- Cu3TaO4 (C2/c): DFT (r2SCAN) volume per atom 12.9 Å³/atom
- HgNi4O5 (P63/mmc): r2SCAN+U maximum on-site magnetic moment 1.67 μB, μ0M 0.00 T, energy of the lowest non-ferromagnetic order relative to the ferromagnetic state -79 meV per magnetic atom
- Sn2O4Se (Imm2): r2SCAN+rVV10 ΔEf -1.59 eV atom⁻¹
- Hf2SiO6 (P2/c): DFT (r2SCAN) density ρ 7.53 g/cc, energy above the lowest-energy combination of other phases 33 meV/atom, E_coh per atom 7.36 eV atom⁻¹
- BaNi2O3 (I41/amd): r2SCAN+U (remark: not an altermagnet) spin polarisation of the current along its most favourable direction 0.00 %, max. AM spin splitting 0.00 eV, average AM spin splitting 0.000 eV
- Sm5Co7BH9 (P4/nmm), double counting: fixed, bands: r2scan, kelvin: 600: r2SCAN+DMFT at 600 K with a fixed double counting, paramagnetic (remark: 4f levels left out; 4f moments left out) paramagnetic DMFT band gap 0.0 eV, largest long-lived local moment along one axis in paramagnetic DMFT 0.68 μB, largest unscreened (instantaneous) local moment along one axis within DMFT 1.56 μB
- GaSb3O6 (P21/m): r2SCAN+rVV10 net spin moment 0.00 Bohr magnetons per atom
- YNiBi (P4/nmm): DFT (r2SCAN) bulk modulus B0 76 GPa